crystal  system  method  average Ti–O_alc distance [Å]  Ti–O(ligand carboxyl) bond distance (mean) [Å]  average Ti–O(hydroxide) bond length [Å]  number of hydrogen bonds donated to outer-sphere water molecules  n_HB accepted from outer-shell waters
[Ti(C4H3O5)(OH)3]²⁻(aq)  octahedral, singlet, ligand bound by 1 alcohol O and 2 carboxyl O; ligand, in any protonation state: L-malate  B3LYP-D4/C-PCM with 12 explicit outer waters  1.944  2.167  1.874  2  9